| compound | case | method | remark | energy gain on capture of a free N atom (positive if bound), Fermi level at the a-InGaZnO₄ valence band maximum [eV] |
|---|---|---|---|---|
| an O vacancy with added N near the interface of amorphous SiO2 on amorphous InGaZnO4 (model 2) | 1.2 Å into the amorphous InGaZnO4 from interface 1 | r2SCAN meta-GGA | one site in one model; the defect moves or rebonds away from this site; a nearby site is lower; a lower state of another sort isn't counted; a lower structure may be missing; includes a wider rearrangement of the stack; an unsure charge correction; not checked against measurements | 5.88 |